Calculations on BaMn₂PSb in #107 (spin-restricted) with LDA yield an electronic density of states near the Fermi level (within about 0.4 eV) of 1.237 states/eV per atom.

Calculations on Pd₅Au₂Cu in #139 (uniaxial strain ε = +0.75% along [100]) with r2SCAN yield a c-axis lattice parameter of 7.973 Å, a crystal density of 13.45 g cm⁻³, a mean nearest-neighbour distance of 2.758 Å, a shortest Cu–X distance (X in the first shell) of 2.758 Å, a longest Cu–neighbour distance in the first coordination sphere of 2.794 Å and a mean ε_trans of -0.271 %.

Calculations on FePd₇ in #225 with HSE06 yield a calculated electronic band gap of 0.0 eV.

Calculations on cesium sodium indium chloride in #225 with PBEsol yield a volume of 29 Å^3/atom.